Simulation summary

Compound & Space group & System & Theory & Remark & ΔE$_{rel}$ at q = +3, initial geometry q = +2 [eV] & Huang–Rhys factor in charge state +3, starting from the geometry of charge state +2 & Effective phonon energy at charge +3, +3/+2 configuration coordinate [meV] & ΔE$_{rel}$ at q = +2, initial geometry q = +3 [eV] & Huang–Rhys factor in charge state +2, starting from the geometry of charge state +3 & Effective phonon energy at charge +2, +3/+2 configuration coordinate [meV] \\
\hline
Ga1 In1 O4 Zn1 & P2/m & W-H pair ($\mathrm{W_{In}}$–$\mathrm{H_{i}}$), ordered cation arrangement, at the In site with 6 O nearest neighbours, mean distance 2.19 Å, net magnetization 1 μB in charge state +3 and 2 μB in charge state +2 & DD-r2SCAN & the pair isn't bound at some charges; such values missed their lab check & 0.97 & 21 & 41 & 0.97 & 22 & 39 \\